First-principles data

compound	theory	terrace diffusion barrier [eV]	step-down diffusion barrier [eV]
Cu/Cu(100) (ε = +2%, T = 410 K, F = 0.02 ML/s)	DFT-PBE	0.589	0.601